DFT results

With BLYP+D3, we obtain for La3H2FCl6 (space group Cm, monoclinic) an energy of mixing from LaHCl2 and LaFCl2 in the R3m structure of 1.547 meV/atom.